We ran rev-vdW-DF2 on CH3C(CH3)NH adsorbed on the Mo(110) surface and found that its shortest bond from adsorbate C to surface Mo is 2.24 Å, its shortest bond from adsorbate H to surface Mo is 2.12 Å, its shortest bond from adsorbate N to surface Mo is 2.17 Å, its longest C-C bond length within the adsorbate is 1.53 Å and its C-N bond length within the adsorbate is 1.48 Å.
When SiI* → I* + Si* on Si-terminated tetragonal WSi2(112) is calculated with r2SCAN+rVV10//rev-vdW-DF2 (remark: not checked against measurements), the reaction energy (each species adsorbed separately) is -0.50 eV.
When an In atom (bonded to 6 O; 3.72 Å from the defect) at an O vacancy holding one H (charge +1; as H on metal; the missing O was bonded to 3 In; nearest metals In at 2.0 Å, In at 2.3 Å, In at 2.5 Å, Zn at 3.6 Å and In at 3.7 Å) in amorphous In-Ga-Zn oxide (In:Ga:Zn = 3:1:2) is calculated with HSE06 on r2SCAN geometries (remark: such values missed their lab check, which had only other elements; a learned potential made the glass), the quadrupole coupling C_Q of ¹¹⁵In is -246 MHz.
When SiHN(CH3)2(ads) → N(CH3)2(ads) + SiH(ads) on δ-Ni2Si(100) with Ni termination, axes b < a < c is calculated with harmonic transition-state theory on r2SCAN+rVV10//rev-vdW-DF2 (remark: the same calculation in rev-vdW-DF2 missed its lab check on barriers), the log10 of the forward rate constant in s⁻¹ (200 °C) is 0.3, the log10 of the forward rate constant in s⁻¹ (300 °C) is 2.5, the log10 of the forward rate constant in s⁻¹ (400 °C) is 4.0 and the log10 of the backward rate constant in s⁻¹ (300 °C, per site at unit coverages) is 6.1.
When the wet-etch step in which aqueous F⁻ breaks the Si-O bond of the SiO2 cluster model Si(OH)F2-OSi(OH)3 (3 further explicit waters, etchant at 1 mol/L, associative path) is calculated with LC-ωPBE-D3(BJ)/SMD//B3LYP-D4 (remark: this method missed its lab check; the change with temperature is unreliable), the log10 of the Eyring rate per bond in s⁻¹ (80 °C, 1 mol/L of etchant) is 2.6.
When the initial uptake of tricarbonyl(trimethylenemethane)ruthenium after the inhibitor trimethoxy(propyl)silane (100 Pa; a layer with a one-molecule gap in each cell wherever it stays) on clean (0001) surface of ruthenium in comparison with amorphous SiO2 bearing 4.1 OH per square nanometer (precursor at 10 Pa) is calculated with transition-state theory on rev-vdW-DF2//r2SCAN+rVV10 (no better than guessing on published processes) (remark: this method missed its lab check on sticking probabilities; first steps on ideal surfaces, not a film's selectivity; one patch of a glass that a learned potential made; the limits are for a further step that takes 1 s or no time; the reference surface relaxed to a lower form; the slab has a lower form; this approach missed its lab check on selectivity; uptake on Ru(0001) may be too high), the lower limit of log10 of the uptake rate on Ru(0001) over that on SiO2 (250 °C) is 7.9, the lower limit of log10 of the uptake rate on Ru(0001) over that on SiO2 (350 °C) is 7.5, the upper limit of log10 of the uptake rate on Ru(0001) over that on SiO2 (250 °C) is 10.3 and the upper limit of log10 of the uptake rate on Ru(0001) over that on SiO2 (350 °C) is 11.6.
When the reaction Ni(iPr-dad)2(g) + 3 AlH3(N(CH3)3)(g) → NiAl3(s) + 4 CH3CH(CH3)NCH2(g) + 3 N(CH3)3(g) + 5/2 H2(g) (iPr-dad: 1,4-diisopropyl-1,4-diazabutadiene) is calculated with optB88-vdW//rev-vdW-DF2 (remark: this method missed its lab check, putting depositions too far uphill), the electronic reaction energy is 0.02 eV, the reaction free energy with each gas at 1 bar (200 °C) is -4.02 eV, the reaction free energy with each gas at 1 bar (300 °C) is -4.86 eV and the reaction free energy with each gas at 1 bar (400 °C) is -5.68 eV.
We ran rev-vdW-DF2 on substitutional Br on the Se site in freestanding 1T-HfSe2 monolayer (remark: depends on the cell's size; a lower bound, as the guest's own compounds aren't counted; not checked against measurements) and found that its formation energy when neutral (Hf-rich, with Br from solid Br) is -1.98 eV and its formation energy when neutral (Se-rich, with Br from solid Br) is -0.07 eV.
We ran scalar-relativistic LDA on an isolated pair of neutral Al and Ir atoms (lowest electronic state found, relative to the separate atoms) (remark: not checked against measurements) and found that its interaction energy (0.6 Å apart) is 790.5 eV, its interaction energy (0.7 Å apart) is 464.7 eV and its interaction energy (0.8 Å apart) is 284.2 eV.
We ran PBE0-D3(BJ)/SMD//B3LYP-D4 with no outer waters on the aqueous ligand substitution [MoO2(OH)2(H2O)] + C2H4O3 → [MoO2(C2H3O3)(OH)(H2O)] + H2O (ligand, in any protonation state: glycolate) (remark: not checked against measurements, and ωB97M-V/SMD's mean absolute error on binding constants is 8.1 log units) and found that its log10 of the equilibrium constant at 25 °C is 0.9.
We ran optB88-vdW//rev-vdW-DF2 on the Ti(NH2)F*-to-Ti(HF)(NH)* step over the N/Ti-terminated TiN(100) facet (remark: the same calculation in rev-vdW-DF2 missed its lab check; probably too high; only an estimate, as no saddle converged; a reactant or product has no intact minimum) and found that its activation barrier from the adsorbed reactant is 3.02 eV.
We ran harmonic transition-state theory on RPBE//rev-vdW-DF2 on Ir(CH2CHCH2)3* → Ir(CH2CHCH2)2(CH2CHCH)* + H* on Al/Ir-terminated IrAl(110) with 2.8 preadsorbed CH2CHCH2 per nm² (1.79 nm² cell) (remark: may be too fast, as any rise to the separated fragments isn't counted) and found that its log10 of the reaction probability per collision from the gas (300 °C, if the layer doesn't block it) is -19.6.
When a vacancy of Ga next to interstitial H in CuAu-I ordered InGaAs2 in P-4m2 (an ordered alloy, in its lowest form at each charge) is calculated with DD-r2SCAN (remark: not checked against measurements), the relaxation volume (charge -2, Fermi level at the valence band top) is -5.7 Å³, the relaxation volume (charge -2, Fermi level at the conduction band bottom) is -37.7 Å³, the slope of the formation energy with tensile biaxial strain in the (001) plane (charge -2, Fermi level at the valence band top) is 59 meV/%, the slope of the formation energy with tensile strain under uniaxial stress along [100] of the tetragonal cell (charge -2, Fermi level at the valence band top, minimum over orientations) is 28 meV/% and the slope of the formation energy with tensile strain under uniaxial stress along [100] of the tetragonal cell (charge -2, Fermi level at the valence band top, maximum over orientations) is 31 meV/%.
We ran a collision-limit estimate on PBE0-D3(BJ) on the gas-phase reaction GeBr3 → GeBr2 + Br (remark: not checked against measurements) and found that its log10 of an upper bound on the high-pressure rate constant in s⁻¹ (200 °C) is -0.7, its log10 of an upper bound on the high-pressure rate constant in s⁻¹ (300 °C) is 2.2 and its log10 of an upper bound on the high-pressure rate constant in s⁻¹ (400 °C) is 4.3.
When Ni diffusion by exchange with a vacancy in molybdenum disilicide in I4/mmm (on Mo's site, paired with a vacancy of Mo) is calculated with PBEsol on r2SCAN geometries (remark: not checked against measurements; an upper bound; activation energies built on it missed their lab check), the migration barrier (within the (001) plane) is 6.06 eV, the upper bound on the migration barrier (in all three dimensions) is 6.29 eV and the top of the highest hop in which the guest moves (above the lowest guest-vacancy pair) is 2.86 eV.
We ran optB88-vdW//rev-vdW-DF2 on the reaction Ta(N(CH3)2)2(NH)* → Ta(N(CH3)2)2* + NH* on N-terminated ε-TaN(10-11) (remark: this method puts whole depositions too far uphill) and found that its reaction energy (each species adsorbed separately) is 0.53 eV.
We ran CCSD(T)//ωB97X-D3(BJ) on the gas-phase dissociative ionization e⁻ + SnEt2 → SnEt + C2H5⁺ + 2 e⁻ (remark: not checked against measurements) and found that its thermochemical threshold energy at 0 K is 10.29 eV.
We ran transition-state theory on ωB97M-V//r2SCAN+rVV10 on the reaction SnCl4(g) + H* → SnCl3* + HCl(g) (exchange with a surface group; the two bonds swap partners) at a surface Ge atom next to Ge on Si(001)-2x1:H (2.36 nm² cell) (remark: not checked against measurements; other bonds change too) and found that its log10 of the rate of crossing the barrier in s⁻¹ (from the gas at 1 Torr, per free site, 400 °C) is -4.6, its log10 of the rate of crossing the barrier in s⁻¹ (from the gas at 1 Torr, per free site, 600 °C) is -3.0, its log10 of the rate of crossing the barrier in s⁻¹ (from the gas at 1 Torr, per free site, 800 °C) is -1.9, its log10 of the rate of crossing the barrier in s⁻¹ (from the gas at 1 Torr, per free site, 1000 °C) is -1.2, its log10 of the rate constant of crossing the barrier in s⁻¹ (from the adsorbed state, 400 °C) is 3.5 and its log10 of the rate constant of crossing the barrier in s⁻¹ (from the adsorbed state, 600 °C) is 5.7.
We ran transition-state theory on PBEsol on a single W atom adsorbed on Ru(10-10) (remark: the same calculation in r2SCAN+rVV10 missed its lab check on barriers) and found that its rate per path of hopping in the easiest direction (25 °C) is 69000 s⁻¹, its rate per path of hopping in the easiest direction (100 °C) is 2.4e+06 s⁻¹, its rate per path of hopping in the easiest direction (250 °C) is 1.3e+08 s⁻¹ and its rate per path of hopping in the easiest direction (400 °C) is 1.2e+09 s⁻¹.
When anion dissociation (CrOCl3⁻ → CrCl3⁻ + O, gas phase) is calculated with ωB97M-V//ωB97X-D3(BJ) (remark: not checked against measurements; unsure, as CCSD(T) disagrees), the dissociation energy at 0 K is 4.31 eV.
We ran r2SCAN+rVV10 on a single Rh adatom at an A-type step on Rh(111) with 50% Sb in the edge row, at every other site (remark: the adatom is metastable, as it's lower once it enters or rearranges the surface; the slab's magnetism may be an artefact; the added element's arrangement is assumed) and found that its energy at the step's foot relative to the terrace is -1.115 eV.
We ran HSE06 on r2SCAN geometries on sulfur at a substitutional nitrogen site at the extrinsic stacking fault on the (0001) plane in gallium nitride in P63mc (charge +1) (remark: not checked against measurements) and found that its segregation energy (on the site nearest the fault plane, negative if bound, from the side of the polar fault on which the guest's energy is lower) is 0.124 eV and its segregation energy (on the lowest site near the fault, negative if bound, from the side of the polar fault on which the guest's energy is lower) is -0.029 eV.
We ran CCSD(T)//ωB97X-D3(BJ) on the gas-phase electron-impact dissociative ionization e + GeBrI → GeI⁺ + Br + 2e (remark: not checked against measurements) and found that its thermochemical threshold energy at 0 K is 10.47 eV.
We ran r2SCAN on the Σ5 (310)[001] symmetric tilt grain boundary in β-Sn (remark: not checked against measurements) and found that its work of cleaving the perfect crystal on the boundary's planes is 1.00 J/m².